| compound | functional | result |
|---|---|---|
| compound ZrN (B1) with nitrogen richness equal to 0.42 | PBE surface energies in the Wulff construction | percentage of {100} facets 93.2 % |
| ScIr (B2) at Ir richness 0.7 | VASP (PBEsol) | percentage of {100} facets 18.8 %; avg. workfunction 3.16 eV; average surface stress 1.86 N/m |